Simulation summary

Ag2HgSiTe3Se [P1]; r²SCAN+rVV10; shear modulus: 13 GPa; Young's modulus: 34 GPa
VAu5 [C2/m]; DFT (r2SCAN); volume: 17 Å³ per atom
tetragonal CuAl2Se4 [No. 121]; linear response in r²SCAN; electron-phonon coupling λ: 0.259
ThIr2Ge2 [P4/nmm]; DFT (r2SCAN); phonon-limited resistivity at 300 K along the best direction in r2SCAN: 50.61 μΩ cm
trigonal MgZn2As2 [No. 164]; r²SCAN+rVV10; shear modulus: 37 GPa; Young's modulus: 96 GPa
monoclinic MgAg3Ga [No. 14]; Meep, on r²SCAN; wire-grid extinction ratio at 193 nm: 4.5 dB; wire-grid transmittance at 193 nm: 18 %
orthorhombic MgZnS2 [No. 33], temperature: 600, bands: hse06, carriers: holes, doping: 19; AMSET without the carriers' screening of phonons (r²SCAN's bands fitted to HSE06's, with spin-orbit coupling); mobility of holes at 600 K by AMSET: 3 cm²/(V s); mobility of holes at 600 K by AMSET along the second-best axis: 4 cm²/(V s); share of polar phonons in the pure crystal's scattering of holes at 600 K: 93 %; rate at which polar phonons scatter holes in the pure crystal at 600 K: 289.9 per ps; mobility with 10¹⁹ holes per cm³ at 600 K by AMSET: 3 cm²/(V s); conductivity with 10¹⁹ holes per cm³ at 600 K by AMSET: 5 S/cm
rhombohedral Pd4Ag3 [No. 166]; revTPSS; density: 11.59 g/cm³; states at Fermi level: 0.80 per eV per atom
tetragonal SrZnBi2(118) surface [No. 139]; DFT (PBEsol); work function: 3.5 eV
monoclinic Ba2SrUO6(11-1) surface [No. 14]; DFT (r2SCAN); surface energy: 0.9 J/m²
Ti5Mn7 [P-3m1], no spin; DFT (r2SCAN); density: 6.69 g/cm³; cohesive energy: 3.82 eV/atom; states at Fermi level: 1.212 per eV per atom
Sr3Ga2O6 [I4/mmm]; phonons at Γ and the response to a field (r²SCAN); static permittivity, as AMSET was given it: 15.3; polar phonon's effective energy: 58 meV
rhombohedral Mg3Fe8Cd(10-17) surface [No. 160]; DFT (r2SCAN); surface energy: 1.7 J/m²
tetragonal CsAu2In2 [No. 139]; DFT (r2SCAN); shear modulus: 10 GPa; Young's modulus: 27 GPa
tetragonal Ac2AuO2(105) surface [No. 139]; DFT (r2SCAN); surface energy: 0.7 J/m²
inverse perovskite Ti3AlN(100) surface; DFT (PBEsol); surface energy: 1.9 J/m²